When Rb2ZnGe (Cmcm) is calculated with revM11, the calculated widest gap near the Fermi level is 4.859 eV and the calculated gap between filled and empty levels is 4.859 eV.

We ran optB88-vdW on RuIrNi2Al4 (R-3m) and found that its density of states within about 0.4 eV of the Fermi level is 0.470 states/eV per atom.